Computed values

C2H6N10S2 (P-1, triclinic), -1% (001) biaxial strain
functional: HSE06+D3
mean atomic volume: 10.5 A^3/atom

FeNbTi3 (C2/m, monoclinic), external pressure of 6 GPa
functional: MACE-MPA-0 (machine-learned potential)
mean atomic volume: 15.1 A^3/atom

Ir3GaB (R-3m)
functional: PBEsol
mean atomic volume: 13.4 A^3/atom

W2MnPtNi2 (P4mm), +1.6% biaxial strain in the (100) plane, other dimensions held
functional: r2SCAN
magnetic moment per atom: 0.00 μB per atom

Bi2ScS4 (R-3m, rhombohedral), at the lattice parameters of ScBi2Se4
functional: HSE06
calculated bandgap energy: 0.00 eV

Al5In2Sb6As (R3m, rhombohedral), -3% (0001) biaxial strain
functional: r2SCAN-L
strain energy: 19.74 meV per atom
average in-plane stress (tensile positive): -3.652 GPa

Ta4Mo (R-3m)
functional: WC
density of states within about 0.2 eV of the Fermi energy: 1.057 states/eV per atom

Pd8Os (I4/mmm, tetragonal)
functional: HSE06
calculated bandgap energy: 0.00 eV

Ru2TaP2 (P-3m1, trigonal)
functional: SevenNet-l3i5 (machine-learned potential)
remark: without LO-TO splitting
highest phonon wavenumber at q = 0 (without LO–TO splitting): 448 cm-1

Zn3CdO4 (P-4m2, tetragonal), -2.25% (001) biaxial strain
functional: LDA
strain energy: 3.081 meV per atom
average in-plane stress (tensile positive): -1.831 GPa

TiRu2Al5 (Cm)
functional: AM05
calculated bandgap energy: 0.00 eV

La2MgSiSe6 (R-3, rhombohedral)
functional: SevenNet-0 (machine-learned potential)
enthalpy of formation: -1.22 eV/atom

MnSmGe (P4/nmm, tetragonal)
functional: r2SCAN
remark: doubtful: it includes the strain energy of another functional's geometry
enthalpy of formation: -0.46 eV/atom

Re2GaC (P63/mmc)
functional: RPA@r2SCAN
enthalpy of formation: 0.30 eV/atom

Cu2Cd3Ca2 (C2/m, monoclinic)
functional: r2SCAN
shortest Cd–X distance (X in the first shell): 2.680 Å
largest Cd–ligand distance in the first coordination shell: 3.415 Å

Zr3S5Se (R3, rhombohedral)
functional: rev-vdW-DF2
enthalpy of formation: -1.65 eV/atom

InPt2Ca2 (C2/c, monoclinic), +1% (100) biaxial strain
functional: PBEsol
mean atomic volume: 22.3 A^3/atom

CdLi2GeSe2Te2 (Fmm2, orthorhombic)
functional: PBEsol
enthalpy of formation: -0.57 eV/atom

RbSiTe2 (I4/mcm)
functional: optB86b-vdW
density of states within about 0.2 eV of the Fermi energy: 0.308 states/eV per atom

CN2OS2 (P212121)
functional: HSE06+D3(BJ)
onset of the high-absorption region (α ≥ 10/μm): 3.553 eV
R at 589 nm: 11.05 %
real part of the complex refractive index at 589 nm: 1.996
optical constant k at λ = 589 nm: 0.000
real part of the complex refractive index at 193 nm: 2.457
optical constant k at λ = 193 nm: 0.253

C14H18Br2At2N2 (P-1), at 4.5 GPa
functional: r2SCAN+rVV10
calculated minimum direct band gap: 2.275 eV

MoIrRu3Ni3 (P-4m2)
functional: PBEsol
enthalpy of formation: 0.04 eV/atom

BeCd3S4 (I-42m), +1% uniaxial strain along [110]
functional: HSE06
strain averaged over the two transverse directions: -0.329 %

SnScBr5 (Immm, orthorhombic)
functional: sX-LDA
calculated minimum direct band gap: 2.929 eV